[DFT (r2SCAN)] ZnV2Te2O10 in #2, at 600 K: frequency at which the normalised accumulated lattice thermal conductivity for 100 nm crystallites reaches 50% = 72 cm^-1, frequency at which the normalised accumulated lattice thermal conductivity for 100 nm crystallites reaches 90% = 594 cm^-1
[DFT (r2SCAN)] Mg2AlO2(BO3) in #55, at 300 K: frequency at which the normalised accumulated lattice thermal conductivity for 100 nm crystallites reaches 50% = 180 cm^-1, frequency at which the normalised accumulated lattice thermal conductivity for 100 nm crystallites reaches 90% = 363 cm^-1
[r2SCAN+U] beta-NiUO4, at 300 K: frequency at which the normalised accumulated lattice thermal conductivity for 100 nm crystallites reaches 50% = 85 cm^-1, frequency at which the normalised accumulated lattice thermal conductivity for 100 nm crystallites reaches 90% = 380 cm^-1
[DFT (r2SCAN)] CaGaF5 in C2/c, at 300 K: frequency at which the normalised accumulated lattice thermal conductivity for 100 nm crystallites reaches 50% = 92 cm^-1, frequency at which the normalised accumulated lattice thermal conductivity for 100 nm crystallites reaches 90% = 308 cm^-1
[DFT (r2SCAN)] ScInO3 in #148, at 600 K: frequency at which the normalised accumulated lattice thermal conductivity for 100 nm crystallites reaches 50% = 84 cm^-1, frequency at which the normalised accumulated lattice thermal conductivity for 100 nm crystallites reaches 90% = 263 cm^-1
[DFT (r2SCAN)] SrCa2S3 in #71, at 300 K: frequency at which the normalised accumulated lattice thermal conductivity for 100 nm crystallites reaches 50% = 106 cm^-1, frequency at which the normalised accumulated lattice thermal conductivity for 100 nm crystallites reaches 90% = 190 cm^-1
[DFT (r2SCAN)] Mg2ZnRuO6 in R3, at 600 K: frequency at which the normalised accumulated lattice thermal conductivity for 100 nm crystallites reaches 50% = 69 cm^-1, frequency at which the normalised accumulated lattice thermal conductivity for 100 nm crystallites reaches 90% = 282 cm^-1
[r2SCAN+rVV10] K2CoSe2 in #72, at 300 K: frequency at which the normalised accumulated lattice thermal conductivity for 100 nm crystallites reaches 50% = 40 cm^-1, frequency at which the normalised accumulated lattice thermal conductivity for 100 nm crystallites reaches 90% = 96 cm^-1
[DFT (r2SCAN)] Ga5As3S3 in #25, at 300 K: frequency at which the normalised accumulated lattice thermal conductivity for 100 nm crystallites reaches 50% = 69 cm^-1, frequency at which the normalised accumulated lattice thermal conductivity for 100 nm crystallites reaches 90% = 125 cm^-1
[r2SCAN+rVV10] Si2Te in Cmcm, at 600 K: frequency at which the normalised accumulated lattice thermal conductivity for 100 nm crystallites reaches 50% = 81 cm^-1, frequency at which the normalised accumulated lattice thermal conductivity for 100 nm crystallites reaches 90% = 221 cm^-1
[r2SCAN+U] NiGaO3 in #2, at 300 K: frequency at which the normalised accumulated lattice thermal conductivity for 100 nm crystallites reaches 50% = 117 cm^-1, frequency at which the normalised accumulated lattice thermal conductivity for 100 nm crystallites reaches 90% = 269 cm^-1
[DFT (r2SCAN)] GdVO4 in #125, at 600 K: frequency at which the normalised accumulated lattice thermal conductivity for 100 nm crystallites reaches 50% = 91 cm^-1, frequency at which the normalised accumulated lattice thermal conductivity for 100 nm crystallites reaches 90% = 433 cm^-1
[DFT (r2SCAN)] CaY2O4 in #62, at 300 K: frequency at which the normalised accumulated lattice thermal conductivity for 100 nm crystallites reaches 50% = 99 cm^-1, frequency at which the normalised accumulated lattice thermal conductivity for 100 nm crystallites reaches 90% = 263 cm^-1
[r2SCAN+U] MnGa4O8 in #12, at 600 K: frequency at which the normalised accumulated lattice thermal conductivity for 100 nm crystallites reaches 50% = 111 cm^-1, frequency at which the normalised accumulated lattice thermal conductivity for 100 nm crystallites reaches 90% = 287 cm^-1
[DFT (r2SCAN)] Cu3ZnCr8Se16 in R3m, at 300 K: frequency at which the normalised accumulated lattice thermal conductivity for 100 nm crystallites reaches 50% = 60 cm^-1, frequency at which the normalised accumulated lattice thermal conductivity for 100 nm crystallites reaches 90% = 123 cm^-1
[DFT (r2SCAN)] MnPd3O8 in #166, at 600 K: frequency at which the normalised accumulated lattice thermal conductivity for 100 nm crystallites reaches 50% = 117 cm^-1, frequency at which the normalised accumulated lattice thermal conductivity for 100 nm crystallites reaches 90% = 267 cm^-1